| compound | case | theory | remark | total energy relative to the perovskite end members (0.25 SrTiO3 + 0.75 CaHfO3) [meV per formula unit] |
|---|---|---|---|---|
| perovskite SrTiO3 with 6 Ca for Sr and 6 Hf for Ti in 8 formula units | one quasi-random cell, stress-free | HSE06 on r2SCAN+rVV10 geometries | not checked against measurements; the perovskite cell's tilts and polarity may come from its cation order | 97.1 |